Computed values

KBiF6 (Ia-3) by PET-MAD-S 1.6+D3(BJ) (machine-learned potential) → formation energy -2.42 eV per atom
Ta2ZrC3 (P-3m1), Mn(Zr) defect, on 1 of 4 sublattice sites by MACE-MPA-0 (machine-learned potential) → substitution energy 3.18 eV
silicon nitride (Si3N4), (0001) film, thickness ≈ 7 Å, Sb substituted for the outermost N by GGA-PBE → computed smallest direct gap 1.555 eV
NbNBr (P3m1), sheet, 1-layer-thick film by DFT-LDA (remark: doubtful) → work function 5.10 eV
Pd7Li (Fm-3m), Mg(Li) defect, on 1 of 4 sublattice sites by r²SCAN (remark: doubtful) → density of states within about 0.4 eV of the Fermi level 1.088 states/eV per atom
SnGe6C (P3m1), neutral Va(Ge) defect (site 6 of 6), 32-atom cell, μ_i = μ_i(pure element) by SCAN (remark: doubtful: it includes the strain energy of another functional's geometry) → formation energy 2.14 eV
AlIn2PAs2 (Cm), neutral Va(As) defect (next to 1 Al and 3 In), 36-atom host supercell by r²SCAN → computed widest gap near the Fermi level 0.660 eV, computed gap between filled and empty levels 0.000 eV
potassium chloride (KCl), (110) film, thickness ≈ 11 Å, Rb substituted for the outermost K by GGA-PBE → electron affinity 1.28 eV